Simulation summary

At the r2SCAN+D4 level, the (010) surface of MgCd2Zn2S5 [Cm] (5.9 Å film) shows a surface energy of 0.65 J/m^2. According to r²SCAN, the LaSc$_{2}$Ni (110) surface [#123] (thickness t = 6.9 Å) has a surface energy of 1.08 J/m^2.